First-principles data

At the r2SCAN level, zinc gold oxide (ZnAu2O4) (space group Fddd) shows a volume of 14 Å³/atom.

According to r2SCAN, zinc hafnium nitride (ZnHfN2) (space group P3m1) has a volume of 12 Å³/atom.